First-principles data

| Compound | Symmetry | Functional | Result |
|---|---|---|---|
| CsRb2Li3Sb2 | #166 | r2SCAN | E_form -0.6 eV/atom |
| BaSr2UN4 | #42 | r2SCAN | E_form -1.2 eV/atom |
| Lu2WMoN6 | Pc | HSE06 | calculated VBM–CBM gap 2.2 eV |
| Zn2P2Se6 | #12 | vdW-DF3-opt2 | mean atomic volume 23 Å³/atom |